compound, symmetry, case, theory, remark, result, experimental value
Ru(C2H5)Cl3/RuAl(110) with mixed Al/Ru termination, -, -, rev-vdW-DF2, this method missed its lab check, formation energy w.r.t. Ru(s) + CH4(g) + HCl(g) + H2(g) -1.82 eV, -
Ru(0001) with hcp-site O at one-quarter-monolayer coverage in a (2×2) arrangement, -, "band of the symmetric C-H stretch of CH3 bonded to Si (3 modes per cell) at the reacting site after the step SiMe3(NMe2) → SiMe3* + NMe2*, 1.0 nm² per periodic cell", r2SCAN+rVV10, such values missed their lab check in r2SCAN+rVV10; the product may have lower forms, intensity-weighted band center in the harmonic approximation 3007 cm⁻¹; band position with Morse anharmonic correction 2880 cm⁻¹; ν̃_harm with H replaced by ²H 2160 cm⁻¹, -
oxygen interstitial near the heterointerface of an amorphous HfO2 film on amorphous InGaZnO4, -, "1.1 Å into the amorphous HfO2 from interface 2, bonded to 1 Hf + 1 O + 1 Zn at charge +2, bonded to 3 Hf at charge -2", HISS, one site in one model; the same calculation in HSE06 missed its lab check, Fermi level above the amorphous InGaZnO4 VBM at which charge states 0 and -2 have equal formation energy 2.91 eV, -
beta-Si3N4, P63/m, "C on Si's site next to Hf on Si's site, charge +1, spin 1/2, about C1 symmetry, nucleus: Hf with 5 N at 1.99 to 2.78 Å, part of the defect, 3.22 Å from the atom with the most spin", HSE06 hybrid DFT, the isotropic part lacks core polarization, hafnium-177 hyperfine interaction tensor eigenvalue closest to zero -5.65 MHz; hafnium-177 hyperfine interaction tensor eigenvalue with the middle absolute value -5.90 MHz; largest-magnitude principal value of the ¹⁷⁷Hf hyperfine tensor -7.00 MHz, -
polar o-Hf0.5Zr0.5O2 with 6.25% of the cations replaced by Ca and 3.12% of the O sites left vacant as compensation, -, "Hf15Zr15Ca2O62 SQS (one configuration), (111) film strained biaxially by -2%, collective polarization reversal with role reversal of polar and spacer layers", r2SCAN+rVV10, this method missed its lab check; real films switch at far lower fields, "E_c,int from the path's maximum slope, forward direction 9.4 MV/cm; E_c,int from the path's maximum slope, backward direction 4.0 MV/cm", -
cubic VN, Fm-3m, -, DFT (PBEsol), "in r2SCAN the structure is unstable, or nearly so, even before it's strained", lattice parameter a 4.073 Å, a = 4.14 Å (cF8)
near-interface Ge dangling bond with three Ge–Si back bonds in the SiO2/unstrained Si0.75Ge0.25(001) system, -, "0.5 Å into the Si0.75Ge0.25 from interface 2, total charge 0, reaction: Ge• + H2O → Ge-OH + H", r2SCAN+rVV10, "one path at one site in one model; the released atom ends up bonded, not free; not checked against measurements", transition-state energy relative to the isolated neutral dangling bond and gas-phase H2O 0.69 eV; energy change from the isolated neutral dangling bond and gaseous H2O to the final state 0.02 eV, -
rutile SnO2, P42/mnm, "Au on Sn's site, net spin 0 μB at charge +1 and 1 μB at charge 0", HSE06 hybrid DFT, "the carrier changes its orbital on the way; from an extrapolated curve; such barriers missed their lab check, and real ones can be far lower", "classical e⁻ capture barrier (CCD curve crossing, q_initial = +1) 0.01 eV", -
atomic hydrogen on the nickel/silicon-terminated NiSi(111) surface precovered with iodine at 6.0 atoms/nm², -, slab cell with a surface area of 1.16 nm², rev-vdW-DF2, -, minimum bond length from adsorbed-species hydrogen to surface silicon 1.49 Å, -
rutile TiO2, -, "Tc_Ti defect, charge -1, spin 1, about D2h symmetry, nucleus: Ti with 6 O at 1.92 to 1.98 Å, 3.6 Å from the atom with the most spin, mean of 4 alike", HSE06 hybrid DFT, "hardly checked against measurements for such a metal; the orbital term is left out, and may be large", A_dip(⁴⁷Ti) (A∥ = A_iso + 2A_dip) 0.09 MHz, -
"interfacial W in the Cu(111)/N-TaN(0001) coincidence interface (N-terminated TaN, WC structure type)", -, "solute occupying the most compressed Cu site, one per 0.66 nm², surface cells matched 4:3, rotated by 30°, TaN strained -0.6% and -0.6%", r2SCAN meta-GGA, "not checked against measurements; an idealized interface, with no sites tried inside the TaN; the two sides sheared, so it depends on the coverage", energy change on moving the solute from a substitutional site in bulk Cu to the segregation site 0.21 eV, -
clean Cu(110) single-crystal surface, -, "ordered monolayer of the phosphonic acid C4H11O3P (R-PO(OH)2 → RPO3H* + ½ H2, R = butyl), 4.46 molecules/nm², 2 per cell", r2SCAN+rVV10 on rev-vdW-DF2 geometries, this kind of calculation missed its lab check; such changes were mostly too negative; a thicker slab binds a little more weakly, Φ_coated − Φ_uncoated -0.47 eV, -
pristine bixbyite In2O3(111), -, "etch step *OH + *OH → *O + H2O(g) (H2O forming from OH and a neighbouring OH; once the site has reacted with 2 HF), A_cell = 1.78 nm²", RPBE//r2SCAN+rVV10, not checked against measurements; the initial surface may have a lower form; the product is barely a minimum, E(TS) − E(adsorbed products) 0.06 eV, -
the second intermediate in the aqueous cleavage of the Ge-N bond of GeF3-NHGe(OH)3 (a cluster model of the oxidised surface of a nitride of Ge) by acid hydrolysis with H3O⁺, -, "3 further explicit waters, etchant at 1 mol/L, associative path; at this point: adduct", B3LYP-D4/C-PCM, -, distance between the central Ge and the leaving N 1.944 Å; Ge–O bond distance (new bond) 1.827 Å; angle θ between the newly formed bond and the bond to the leaving group (LG) 120 °, -
H interstitial near the amorphous SiO2/monolayer MoS2 interface, -, "site 0.4 Å deep in the MoS2 monolayer from interface 1, bound to 1 O (charge +1) or to 1 H (charge -1)", HSE06+D3(BJ), one site in one model, "net magnetic moment (spin only) in charge state 0 1 μ_B; length of the shortest bond formed by the H atom, with S, charge state 0 1.377 Å; IAO charge on the hydrogen atom (q = 0) 0.10 e; largest atomic Hirshfeld spin population, on Mo, charge state 0 0.68 μ_B", -
wurtzite AlN, P63mc, "Li on Al's site next to Ti on Al's site, charge +1, spin 1, about C1 symmetry, nucleus: Al with 4 N at 1.87 to 1.89 Å, 1.89 Å from the atom with the most spin", r2SCAN on HSE06 geometries, the ground state is unsure; the isotropic part lacks core polarization, ²⁷Al isotropic hyperfine coupling constant -14.2 MHz; ²⁷Al anisotropic hyperfine constant b (A∥ = a + 2b) 0.62 MHz, -